{"compound": "C1 Ce1 N2 Zr2", "space_group": "C2/m", "method": "GGA-PBEsol", "bulk modulus B [GPa]": 216}
{"compound": "Al1 Cu1 Te2", "space_group": "P3̄m1", "method": "r²SCAN", "net magnetic moment μ [μB/atom]": 0.00}
{"compound": "Cu3 La3 Sb4", "space_group": "I4̄3d", "system": "elements: metals", "method": "r2SCAN+rVV10", "remark": "another defect is cheaper", "formation energy of the most stable exchange antisite pair [eV]": 5.41}
{"compound": "ordered Ba₀.₅Sr₀.₅Si₂", "space_group": "Pnma", "method": "HSEsol", "net magnetic moment μ [μB/atom]": 0.00}